Calculated properties

## antiperovskite Y3InC
r2SCAN+rVV10 results
average volume per atom: 23.6 Å^3/atom